Calculated properties

compound, space group, system, functional, orientation-averaged phonon thermal conductivity at 300 K calculated with the HSE06 hybrid functional [W m⁻¹ K⁻¹], "HSE06-BTE phonon thermal conductivity at 300 K, minimised over all directions [W m⁻¹ K⁻¹]", ratio of largest to smallest principal lattice thermal conductivity at 300 K from the phonon Boltzmann equation at the HSE06 level, "mode-averaged relative phonon linewidth ⟨Γ/ω⟩ (HSE06 + BTE, 300 K) [%]", off-diagonal share of the lattice thermal conductivity at 300 K in an HSE06 BTE calculation [%]
Sc3BO6, Pnma, temperature: 300, Boltzmann equation in the hybrid HSE06, 8.06, 7.56, 1.18, 1.35, 8.02
AgMg2AlS4, Pmn21, temperature: 300, Boltzmann equation in the hybrid HSE06, 2.98, 2.67, 1.18, 2.37, 6.87
tetragonal Be1 Cd1 S2, I4̄2d, temperature: 300, Boltzmann equation in the hybrid HSE06, 9.55, 7.88, 1.32, 1.18, 1.36
ZnIn2SnO6, Ibca, temperature: 300, Boltzmann equation in the hybrid HSE06, 5.21, 5.10, 1.05, 3.12, 15.99
chalcopyrite AgAlS₂, -, temperature: 300, Boltzmann equation in the hybrid HSE06, 1.43, 1.34, 1.10, 4.20, 11.79
BiP5, P21, temperature: 300, Boltzmann equation in the hybrid HSE06, 3, 1.99, 2.06, 1.40, 3.00
FeAsTe, P21/c, temperature: 300, Boltzmann equation in the hybrid HSE06, 22.3, 19.48, 1.28, 0.30, 0.42
orthorhombic Bi1 Ho1 S3, Pnma, temperature: 300, Boltzmann equation in the hybrid HSE06, 1.65, 0.92, 2.95, 2.95, 13.04